Computed values

According to mBJ, GaAsS4 in I-4, No. 82 has a computed band-gap energy of 2.68 eV.

According to PBEsol+DMFT, WNbCN in Amm2, No. 38 has a largest local d moment surviving at long times in the paramagnet of 0.067 μB, a maximum instantaneous local moment of a d shell of 1.634 μB and a quasiparticle mass renormalization of 1.038.